According to DFT-HSE06, the (311) surface of Ta (space group Im-3m) (4.5 Å film) has a work function of 3.84 eV. Experimentally, Ta (Im-3m) has a work function of 4.2 eV (average value).

At the DFT-HSE06 level, a (10-10) slab of MnNi3Zn2 (space group P-3m1) (film thickness 10.4 Å) (remark: doubtful) shows a work function of 4.00 eV.

According to DFT-r2SCAN, the (100) surface of Co2PdSi2 (space group P4/mbm) (13.2 Å film) (remark: doubtful: the cells may be in different spin or electronic states, so their differences needn't come from the stated change) has a work function of 4.83 eV.

At the HISS level, a (10-10) slab of Mg3VRh4 (space group R-3m) (film thickness 6.2 Å) shows a work function of 3.97 eV.

According to HSE03+SOC, a (11-20)-cut slab of Co2NiSi3 (parent-cubic {110} orientation, thickness of about 8 Å, with replacement of the outermost cobalt by palladium) has a work function of 4.84 eV.

According to DFT-HSE06, the (001) surface of WP4 (space group C2/c) (5.4 Å film) has a work function of 5.25 eV.

According to SG4, a (110) slab of Ta2MoCo (space group P4/mmm) (film thickness 6.7 Å) has a work function of 4.57 eV.

According to r2SCAN+SOC, a (010) slab of Ag2SbS3 (space group Imm2) (film thickness 11.8 Å) (remark: doubtful) has a work function of 5.46 eV.

At the DFT-PBEsol level, the (100) surface of Rh6CoPt2 (space group C2/m) (16.2 Å film) shows a work function of 4.91 eV.

At the vdW-DF-C09 level, a (001)-cut slab of HfNb2Ge (thickness ≈ 8 Å, indices referred to the ordered cell) shows a work function of 3.92 eV.

At the r2SCAN+rVV10 level, the (100) surface of Ti2RuCoSi2 (space group Pmn21) (3.8 Å film) shows a work function of 4.12 eV.

At the DFT-HSE06 level, the (110) surface of AuPb3 (space group I-42m) (8.5 Å film) shows a work function of 3.62 eV.

According to mBEEF, a (10-10)-cut slab of Sc3NiAl3Si2 (ca. 11 Å thick, in the ordered crystal's own setting, outermost Sc sites occupied by Ti) has a work function of 4.03 eV.

At the optPBE-vdW level, a (11-20) slab of Pd2Ni2AgIn5 (space group P3m1) (film thickness 6.6 Å) shows a work function of 4.55 eV.

At the DFT-PBEsol level, a (110) slab of RuCuZn2 (space group Fm-3m) (film thickness 6.2 Å) shows a work function of 4.90 eV.

At the DFT-PBEsol level, a (100) slab of BaMnRhP2 (space group I-4m2) (film thickness 5.9 Å) shows a work function of 3.70 eV.